Calculated properties

Rb2PdCl2FBr (Amm2) / HSE06 (remark: doubtful: the cell and its end members may not have kept one structure) / alloy formation enthalpy from the Amm2 parent compounds Rb2PdF3Br and Rb2PdCl3Br: 12.72 meV/atom